First-principles data

Formula; Symmetry; Case; Method; Remark; Result
alpha-AlF3; R-3c; H interstitial (H_i), chemical potentials referenced to the elemental phases; HSE06; not checked against measurements; "formation energy with Fermi level in mid gap 1.28 eV; most stable charge with Fermi level in mid gap 1 e; formation energy with Fermi level at valence band top (charge +1) -3.99 eV; formation energy with Fermi level at valence band top (charge 0) 2.88 eV; formation energy with Fermi level at valence band top (charge -1) 10.74 eV"
sinoite (Si2ON2); -; Ta interstitial (Ta_i), chemical potentials referenced to the elemental phases; r2SCAN with HSE06 band edges; "a lower state may be missing; an unsure finite-size correction; not checked against measurements"; "formation energy with Fermi level in mid gap 6.32 eV; most stable charge with Fermi level in mid gap 2 e"
ZrO2; Pca21; interstitial K, with the pure elements as reservoirs; rev-vdW-DF2 with HSE06 band edges; "a lower state may be missing; not checked against measurements"; "formation energy with Fermi level in mid gap 5.03 eV; most stable charge with Fermi level in mid gap 1 e"
As2Se3; C2/m; S on Se's site, on the 4i site with 3 As neighbours at a mean 2.64 Å, with the pure elements as reservoirs; rev-vdW-DF2 with HSE06 band edges; not checked against measurements; "formation energy with Fermi level in mid gap -0.06 eV; most stable charge with Fermi level in mid gap 0.00 e"